Crystal & System & Theory & Remark & Shift of the electron barrier (doped less clean) [eV] \\
\hline
Sn substituting for Si at the ScSi(010)/Si(001) interface & 2D concentration of 0.42×10¹⁴ atoms per cm² & r²SCAN & the Fermi level reaches a band edge; an idealized interface; this method failed its lab check & 0.00 \\
Zr substituting for Ga at the Pt(110)/β-Ga₂O₃(100) interface & 2D concentration of 0.94×10¹⁴ atoms per cm² & r²SCAN & an idealized interface; this method failed its lab check on Si and Ge & -0.03 \\
interfacial Te occupying the N site at the Pt(311)/GaN(101̄0) contact & 2D concentration of 2.02×10¹⁴ atoms per cm² & HSE06 & a lone dopant may differ; an idealized interface; the same calculation in r2SCAN failed its lab check on Si and Ge & -0.34 \\
interstitial Cl at the TiN(001)/Si(001) interface & 2D concentration of 0.67×10¹⁴ atoms per cm² & r²SCAN & the Fermi level reaches a band edge; an idealized interface; this method failed its lab check & 0.13 \\